GaMoO4F (P4/nmm) (P = 8 GPa) was studied in HSE06 hybrid DFT, where its computed band gap equals 4.7 eV.
LuBiO3 (R-3) (at 8 GPa) was studied in TPSS, where its computed band gap equals 2.6 eV.
Lu4SnC2As (P-6m2) was studied in BEEF-vdW, where its computed band gap equals 0.0 eV.
TiMnTe4 (P-3m1) (under +0.75% shear between [11-20] and [0001]) was studied in HSE06 hybrid DFT, where its computed band gap equals 0.0 eV.
Within HSE06 hybrid DFT, NbNi5 (F-43m) (P = 6 GPa) is found to have a computed band gap of 0.0 eV.
LaNiO2 (P4/mmm) was studied in GAM, where its computed band gap equals 0.0 eV.
CuSbTe (C2/c) was studied in B3PW91 (remark: doubtful), where its computed band gap equals 0.6 eV.
SrZnGaN (P4/nmm) was studied in HISS+SOC, where its computed band gap equals 0.0 eV.